First-principles data

crystal  system  method  remark  DOS within ~0.2 eV of EF [states/eV per atom]
(110)-oriented L10 PdPt surface  9.7 Å slab  r²SCAN  -  1.648
NiCu5  (010)-oriented slab, ca. 11 Å thick, outermost copper exchanged for gold  WC  -  0.376
NiGe  (001) film, about 9 Å thick  optB86b-vdW  doubtful  0.508
(001)-oriented face-centered cubic elemental cadmium surface  6.8 Å slab  PBE+D3(BJ)+SOC  doubtful  0.404